Calculations on Fe_Mo in free-standing monolayer 2H-MoTe2 with rev-vdW-DF2 (remark: its spin or shape changed in this method; not checked against measurements) yield a zero-charge formation energy from bcc Fe and bcc Mo metals of 1.52 eV.
With rev-vdW-DF2, we obtain for Pt interstitial within a freestanding 1T-PtS2 monolayer (remark: the same atoms are lower as another defect; not checked against measurements) an E^f[D^0] with fcc Pt as the Pt reservoir of 2.75 eV, a neutral-state formation energy at the Pt-rich chemical potential limit of 2.75 eV and a neutral-state formation energy at the S-rich chemical potential limit of 3.74 eV.
With HSE, we obtain for the Ta_Mo-V_Se defect pair in a free-standing 2H-MoSe2 monolayer (remark: a lower bound, as the guest's own compounds aren't counted; not checked against measurements) a neutral defect formation energy (Mo-rich, Ta from bcc Ta) of 1.25 eV and a neutral defect formation energy (Se-rich, Ta from bcc Ta) of 0.10 eV.
With r²SCAN+rVV10, we obtain for Sb_S in free-standing monolayer 2H-MoS2 (remark: a lower bound, as the guest's own compounds aren't counted; not checked against measurements) a formation energy of the neutral defect (Mo-rich, Sb from solid Sb) of 1.16 eV and a formation energy of the neutral defect (S-rich, Sb from solid Sb) of 2.55 eV.
With r²SCAN+rVV10, we obtain for OH occupying one S site in an unsupported 1T-phase HfS2 monolayer (remark: depends on the cell's size; a lower bound, as the guest's own compounds aren't counted; not checked against measurements) a formation energy of the neutral defect under Hf-rich conditions, with O from O2 gas and H from H2 gas of -4.25 eV and a formation energy of the neutral defect under S-rich conditions, with O from O2 gas and H from H2 gas of -1.65 eV.
Calculations on Na_W in free-standing monolayer 2H-WS2 with HSE (remark: a lower bound, as the guest's own compounds aren't counted; not checked against measurements) yield a neutral defect formation energy (W-rich, Na from bcc Na) of 5.82 eV and a neutral defect formation energy (S-rich, Na from bcc Na) of 3.08 eV.
Calculations on the Ga interstitial embedded within the layer of free-standing monolayer GaTe with rev-vdW-DF2 (remark: the same atoms are lower as another defect; not checked against measurements) yield a ΔEf (q = 0, solid Ga reference) of 1.70 eV, a neutral-state formation energy at the Ga-rich chemical potential limit of 1.70 eV and a neutral-state formation energy at the Te-rich chemical potential limit of 2.28 eV.
With r²SCAN+rVV10, we obtain for a vacancy of S beside a vacancy of S in the same plane in free-standing monolayer MoSSe (Janus 2H) (remark: the same atoms are lower as another defect; not checked against measurements) a formation enthalpy of the neutral defect relative to α-S of 6.33 eV.